Simulation summary

At the r2SCAN shifted to the HSE06 gap level, SrIrSiO6 [P312] shows a direct absorption at 589 nm of 6.6 per μm.
At the r2SCAN+rVV10 shifted to the HSE06 gap level, Tl$_2$CuAuCl$_6$ [I4/mmm] shows a direct absorption at 589 nm of 36 per μm.
At the r2SCAN+rVV10 shifted to the HSE06 gap level, Zr$_2$AtCl$_5$ [Amm2] shows a direct absorption at 589 nm of 19 per μm.
At the r2SCAN shifted to the HSE06 gap level, CaNb2S4 [Pbcm] shows a direct absorption at 589 nm of 15 per μm.
According to r2SCAN shifted to the HSE06 gap, Li$_5$Cu$_3$O$_6$ [P1] has a direct absorption at 589 nm of 24 per μm.
According to r2SCAN shifted to the HSE06 gap, K2PdPtO4 [Amm2] has a direct absorption at 589 nm of 41 per μm.
According to r2SCAN+rVV10 shifted to the HSE06 gap, KBr$_2$F$_8$ [C2/m] has a direct absorption at 589 nm of 30 per μm.
According to r2SCAN+rVV10 shifted to the HSE06 gap, K$_2$PdPo$_2$ [Immm] has a direct absorption at 589 nm of 38 per μm.
According to r2SCAN+rVV10 shifted to the HSE06 gap, BaGaAs [Cm] has a direct absorption at 589 nm of 37 per μm.
According to r2SCAN+U shifted to the HSE06 gap, BaNdFe2O5 [P4/mmm] (remark: 4f levels left out) has a direct absorption at 589 nm of 26 per μm and an efficiency of an ideal solar cell 0.5 μm thick by direct absorption of 27.0 %.
At the r2SCAN+U shifted to the HSE06 gap level, Na$_4$CoPd$_3$O$_8$ [C2/m] shows a direct absorption at 589 nm of 9.8 per μm.
At the r2SCAN shifted to the HSE06 gap level, CsTlRhF6 [P312] shows a direct absorption at 589 nm of 1.9 per μm and an efficiency of an ideal solar cell 0.5 μm thick by direct absorption of 8.0 %.
According to r2SCAN+U shifted to the HSE06 gap, Fe3P6O20 [C2221] has a direct absorption at 589 nm of 9.4 per μm.
At the r2SCAN shifted to the HSE06 gap level, Ba$_3$MgRhO$_6$ [R$\bar{3}$c] shows a direct absorption at 589 nm of 25 per μm.
At the r2SCAN+U shifted to the HSE06 gap level, Sr2Ti6O13 [C2/m] shows a direct absorption at 589 nm of 11 per μm.
At the r2SCAN+rVV10 shifted to the HSE06 gap level, KAgAuBr6 [P1] shows a direct absorption at 589 nm of 14 per μm.
According to r2SCAN+rVV10 shifted to the HSE06 gap, MoSeS [P-3m1] has a direct absorption at 589 nm of 9.9 per μm.
According to r2SCAN shifted to the HSE06 gap, TlCuTcF$_6$ [P312] has a direct absorption at 589 nm of 37 per μm.
According to r2SCAN+rVV10 shifted to the HSE06 gap, Gd$_4$Po$_3$S$_4$ [C2/m] has a direct absorption at 589 nm of 21 per μm.
At the r2SCAN shifted to the HSE06 gap level, Cu$_3$Sn(PO$_4$)$_4$ [Pm] shows a direct absorption at 589 nm of 14 per μm.
At the r2SCAN+rVV10 shifted to the HSE06 gap level, CsAgZnCl$_5$ [C2/c] shows a direct absorption at 589 nm of 9.9 per μm.
At the r2SCAN shifted to the HSE06 gap level, KPtO$_2$ [Cmcm] shows a direct absorption at 589 nm of 38 per μm.
According to r2SCAN+rVV10 shifted to the HSE06 gap, Y$_2$SiCl$_2$ [P$\bar{3}$m1] has a direct absorption at 589 nm of 36 per μm.